Simulation summary

* CrPt5P (P4/mmm): PBEsol+DMFT largest lasting moment of a d shell in the paramagnet 3.651 μB, largest instantaneous moment of a d shell 3.861 μB
* VPd3Cu2, thin (101)-oriented layer, ~13 Å thick ({301} of the parent tetragonal lattice): DFT-HSE06 work function 4.41 eV
* InAl4AsSb4 (R3m), (11-20) facet, 4.3 Å slab: MS1 electron affinity 3.60 eV
* Ca2MgZnBi4 (C2), Ga-for-Zn substitution, 1 in every 4 substituted: BLYP (remark: doubtful: it includes the strain energy of another functional's geometry) substitution energy 0.46 eV
* Zn4Si3GeO12 (P-1): MACE-MPA-0 (machine-learned potential) volume 8.9 Å³ per atom
* SrMg2F6 (P-31m), (11-20) facet, 5.2 Å slab: DFT-PBEsol surface energy 0.60 J/m²
* GeSiCSn (Pmm2): PET-MAD-S 1.6 (machine-learned potential) formation energy 0.44 eV per atom
* orthorhombic VIr: DFT-PBEsol density of states within about 0.2 eV of the Fermi level 0.673 states/eV per atom, mean Fermi velocity 2.787 10⁵ m/s